DFT results

In2Ga2SSe3 (Pm), sheet, 2 layers / PBEsol+D3(BJ) / directional harmonic mean hole mass ⟨1/mh*⟩⁻¹ 3.060 mₑ
BaSrPtO₃ (C2/m, monoclinic) / GGA-PBEsol / directional harmonic mean hole mass ⟨1/mh*⟩⁻¹ 1.506 mₑ / Hill-averaged shear modulus GH 52.01 GPa / polycrystalline Young's modulus (Hill) 134.2 GPa / Poisson's ratio (Hill) 0.291 / longitudinal wave velocity of the polycrystalline aggregate 4.669 km/s
Cd₂Zn₃Se₂Te₃ (Cm, monoclinic) / PBEsol+D3 / directional harmonic mean hole mass ⟨1/mh*⟩⁻¹ 0.176 mₑ
Zn₄Sn₃SiP₈ (C2, monoclinic) / GGA-PBEsol / directional harmonic mean hole mass ⟨1/mh*⟩⁻¹ 0.200 mₑ / mixing enthalpy with respect to I4̄2d ZnSnP₂ and I4̄2d ZnSiP₂ 12.6 meV/atom
PtSnSe (Pca21) / optB88-vdW / directional harmonic mean hole mass ⟨1/mh*⟩⁻¹ 0.390 mₑ
Mg₂Ge₂PSbAs₂ (C2, monoclinic) / GLLB-SC / directional harmonic mean hole mass ⟨1/mh*⟩⁻¹ 0.219 mₑ
ZnGa₄As₄S (R3m, rhombohedral) / optB86b-vdW / directional harmonic mean hole mass ⟨1/mh*⟩⁻¹ 0.089 mₑ
KLiNb₂O₆ (R3, rhombohedral) / GGA-PBEsol / directional harmonic mean hole mass ⟨1/mh*⟩⁻¹ 3.173 mₑ / Hill-averaged shear modulus GH 25.72 GPa / polycrystalline Young's modulus (Hill) 66.29 GPa / highest Γ-point phonon frequency of the simulation cell 774.3 cm⁻¹ / Poisson's ratio (Hill) 0.289 / longitudinal wave velocity of the polycrystalline aggregate 4.880 km/s